Benchmark for Mg3TeO6 (R-3)

### Lattice constant a
| source | value | notes |
|---|---|---|
| DFT (PBEsol) | 8.61 Å | calculated |
| experiment | 8.597 Å | rhombohedral Mg3TeO6 type, X-ray diffraction |
| experiment | 8.615 Å | single crystal, X-ray diffraction |